Simulation summary

| compound | space group | expt. | functional | remark | result |
|---|---|---|---|---|---|
| Sr2CuGaO3S | P4/nmm | - | r2SCAN meta-GGA | - | formation energy -2.2 eV per atom |
| half-Heusler TiFeSb | - | - | GGA-PBE | - | largest atomic magnetic moment 1.24 μB; magnetization 0.21 T; absolute spin polarisation at the Fermi level 74 %; magnetic energy difference ΔE = E_other − EFM (lowest-energy other order) 33 meV per magnetic atom |
| U4C3As2 | C2/m | - | r2SCAN meta-GGA | - | D_calc 11.24 g/cm^3; decomposition energy (negative if stable) 58 meV atom⁻¹; E_coh per atom 6.23 eV per atom; Fermi-level density of states 0.28 per eV per atom |
| iodine trichloride (ICl3) | P-1 | density 3.2 g/cm³ | r2SCAN+D4 | - | D_calc 3.17 g/cm^3; decomposition energy (negative if stable) -76 meV atom⁻¹ |
| Mn3SbO6 | P1 | - | r2SCAN+rVV10 | the magnetic order is undecided | net magnetization 0.0 μB per atom |
| tetragonal ZrOS | P4/nmm | - | HSE06 hybrid DFT | - | net magnetization 0.0 μB per atom |
| Eu3Pt7B2 | R-3m | - | r2SCAN meta-GGA | - | formation energy -0.9 eV per atom |
| copper(II) chromite (CuCr2O4) | I41/amd | - | r2SCAN meta-GGA | - | maximum altermagnetic splitting ΔE_max 0.25 eV; mean altermagnetic band splitting 0.039 eV; altermagnetic (AM) stabilisation energy ΔE = min(E_non-AM) − min(EAM) 1.3 meV per magnetic atom |
| Tl3SbS3 | R3m | - | G₀W₀@r2SCAN (with r2SCAN's spin-orbit coupling added) | - | theoretical lowest direct G₀W₀ quasiparticle gap including SOC 1.17 eV; theoretical G₀W₀+SOC gap difference Eg(direct) − Eg(fundamental) 0.09 eV |
| Cs2CuCrCl6 | Fm-3m | - | r2SCAN+U | - | D_calc 3.98 g/cm^3; decomposition energy (negative if stable) 47 meV atom⁻¹ |
| Pd2SeS4 | Cmcm | - | r2SCAN+rVV10 | - | formation energy -0.2 eV per atom |
| Rb2Ca9Se9 | P4/nmm | - | r2SCAN meta-GGA | - | net magnetization 0.0 μB per atom |
| CoCrO(PO4) | C2/c | - | r2SCAN meta-GGA | - | D_calc 4.30 g/cm^3; decomposition energy (negative if stable) 6 meV atom⁻¹; E_coh per atom 5.37 eV per atom |
| PdAg | Fd-3m | - | r2SCAN meta-GGA | - | net magnetization 0.0 μB per atom |
| NaAuF2 | P6222 | - | HSE06 hybrid DFT | - | theoretical energy band gap 2.5 eV |
| Hf2Rh2SiTe | P-4m2 | - | r2SCAN meta-GGA | - | volume per atom 19 Å³ per atom |